| Formula | Symmetry | Case | experimental value | Theory | Remark | Result |
|---|---|---|---|---|---|---|
| SrNiSi3 | I4mm | (100) surface, 8.3 Å film | - | DFT-LDA | doubtful | density of electronic states g(E) within roughly 0.2 eV on either side of the Fermi level 0.428 states/eV per atom |
| rhombohedral Al4C3 | - | Se incorporated on the C sublattice (5-fold site), 1 in 27 | - | r2SCAN meta-GGA | - | substitution energy E_sub 3.36 eV |
| Cu9ZnGa2 | P4/mmm | neutral Cu-on-Ga antisite, 48-atom cell | - | SOGGA | - | density of electronic states g(E) within roughly 0.4 eV on either side of the Fermi level 0.298 states/eV per atom |
| CsScS2 | P63/mmc | (11-20) surface, 3.8 Å film | - | SOGGA | doubtful: it includes the strain energy of another functional's geometry | E_surf 0.30 J/m² |
| orthorhombic V3C | Pnma | (010) slab, 16.4 Å film | - | HISS | doubtful: it includes the strain energy of another functional's geometry | E_surf 2.94 J/m² |
| tetragonal RuO2 | P4_2/mnm | (110) slab, 9.5 Å film | - | DFT (PBEsol) | - | E_surf 1.36 J/m² |
| tetragonal MgCdZn2Te4 | I-4 | neutral Mg vacancy, 40-atom cell | - | r2SCAN meta-GGA | - | average displacement of first-nearest-neighbor atoms away from the defect site -0.195 Å; max. displacement of host atoms 0.200 Å |
| cubic Cs2TeI6 | Fm-3m | neutral I vacancy, 36-atom cell | undoped Cs2TeI6 (Fm-3m): optical gap 1.59 eV (approximate, UV-visible diffuse reflectance) | r2SCAN meta-GGA | - | calculated largest gap near E_F 0.640 eV; calculated energy of the lowest unoccupied state relative to the highest occupied state 0.640 eV |
| orthorhombic Pd5Cu3 | Cmmm | Au incorporated on the Cu sublattice (next to 2 Cu and 10 Pd), 1 in 12 | - | PET-MAD-S 1.6 (machine-learned potential) | - | substitution energy E_sub 0.21 eV |
| orthorhombic Ba5Ca | Amm2 | (110) slab, 9.1 Å film | - | HSE06 hybrid DFT | - | calculated VBM–CBM gap 0.00 eV |
| orthorhombic W2MoCo3 | Pmm2 | (110) slab, 4.3 Å film | - | r2SCAN meta-GGA | - | work function φ 4.75 eV |
| orthorhombic V12Ga3Sn | Pmmm | - | - | r2SCAN meta-GGA | - | unit-cell parameter a 4.821 Å; lattice parameter b 4.828 Å; unit-cell parameter c 9.515 Å |
| trigonal Co2AlSi2 | P-3m1 | Pd incorporated on the Co sublattice, 1 in 12 | - | OFR2 | - | density of electronic states g(E) within roughly 0.4 eV on either side of the Fermi level 0.289 states/eV per atom |
| monoclinic ZnWO4 | - | Ir incorporated on the Zn sublattice, 1 in 4 | - | HSE06 hybrid DFT | - | calculated energy of the lowest unoccupied state relative to the highest occupied state 0.000 eV |
| thortveitite-type Co2P2O7 | - | Bi incorporated on the Co sublattice, 1 in 6 | - | r2SCAN meta-GGA | - | unit-cell parameter a 6.558 Å; lattice parameter b 8.455 Å; unit-cell parameter c 4.511 Å; average bond length at the dopant site (6 nearest neighbors) 2.386 Å; change in cell volume per atom 3.455 % |
| tetragonal Ca4ZrPd5 | P4/mmm | - | - | rev-vdW-DF2 | doubtful | density of electronic states g(E) within roughly 0.2 eV on either side of the Fermi level 0.408 states/eV per atom |
| tetragonal Mg3HfZr12 | P4/mmm | neutral Zr vacancy (site 2 of 5), 32-atom cell, from the pure elements | - | r2SCAN+D3(BJ)-ATM | - | defect formation enthalpy ΔH_f 2.62 eV |
| BaMg2Ag4 | I4/mmm | neutral Mg-on-Ag antisite, 28-atom cell | - | HSE06 hybrid DFT | - | density of electronic states g(E) within roughly 0.4 eV on either side of the Fermi level 0.354 states/eV per atom |
| Y5Ga4 | C2/m | - | - | r2SCAN+D3(BJ)-ATM | - | atomic volume 24.5 A^3/atom |
| monoclinic HfTiNiSi3 | Pm | - | - | r2SCAN meta-GGA | - | atomic volume 14.8 A^3/atom |
| Sc4Co3RuC8 | I-42m | - | - | SevenNet-0 (machine-learned potential) | - | atomic volume 10.6 A^3/atom |
| Ba3CaIr2O9 | P-3m1 | N substituting for O (next to 2 Ir), 3.7% N | - | DFT (PBEsol) | - | density of electronic states g(E) within roughly 0.4 eV on either side of the Fermi level 0.414 states/eV per atom; spin polarisation near the Fermi level -0.42 %; total spin moment m_s of the cell 7.813 μ_B; largest atomic spin magnetic moment 0.790 μ_B |
| monoclinic Fr2ZnTe2 | C2/c | neutral Zn vacancy, 30-atom cell | - | HSE06 hybrid DFT | - | average displacement of first-nearest-neighbor atoms away from the defect site 0.017 Å; max. displacement of host atoms 0.266 Å |
| monoclinic Au4Ag3CdIn | Cm | - | - | optB88-vdW | - | calculated VBM–CBM gap 0.00 eV |
| triclinic Nb2O5 | P-1 | - | Nb2O5 (amorphous): band gap 3.4 eV | GW (G0W0 from r2SCAN) | - | calculated VBM–CBM gap 3.74 eV |
| tetragonal BeCN2 | I-42d | (110) slab, 5.4 Å film | - | HSEsol | - | conduction band minimum below the vacuum level 1.30 eV |
| tetragonal V7Sn | I4/mmm | Nb incorporated on the vanadium sublattice (8-fold site), 1 in 28 | - | HSE12s | - | density of electronic states g(E) within roughly 0.4 eV on either side of the Fermi level 0.781 states/eV per atom |
| TaSe2 | - | Te substituting for Se in a sheet, 1 in 24 | - | HSE06 hybrid DFT | - | work function φ 5.52 eV |
| hexagonal Ca5ZnPb3 | P6_3/mcm | (11-20) slab, 9.4 Å film | - | HSE06 hybrid DFT | - | density of electronic states g(E) within roughly 0.2 eV on either side of the Fermi level 0.527 states/eV per atom |
| trigonal GeP | P-3m1 | two-dimensional crystal, 3 layers | - | HSE06+D3(BJ) | - | IP 4.69 eV |
| monoclinic MgCd3S3Se | Cm | (010) slab, 8.3 Å film | - | DFT (PBEsol) | - | conduction band minimum below the vacuum level 4.16 eV |
| hexagonal ZrPtGa | P6_3/mmc | - | - | DFT (PBEsol) | - | density of electronic states g(E) within roughly 0.4 eV on either side of the Fermi level 0.574 states/eV per atom |